Within r2SCAN+rVV10, the reaction O-H* + ZnEt2 → O-ZnEt* + C2H6 (first ligand exchange) on hydroxylated hexagonal La2O3(0001), with 10.0 OH per nm² (1.20 nm² cell) is found to have a Zn-O bond length of the newly formed bond in the product of 2.04 angstrom.

Within r2SCAN+rVV10, the reaction Zn-O-H* + ZnEt2 → Zn-O-ZnEt* + C2H6 (next cycle's ligand exchange; following O-H* + ZnMe2 → O-ZnMe* + CH4 and then O-ZnMe* + H2O → O-Zn(OH)* + CH4; the grafted Zn is bonded to one O and one OH of the surface) on α-cristobalite SiO2(101) with a single-silanol surface concentration of 4.9 × 10¹⁴ cm⁻² (calculated in a cell of 1.63 square nanometers) (remark: the reference surface relaxed to a lower form) is found to have a length of the newly formed Zn–O bond in the product of 1.78 angstrom.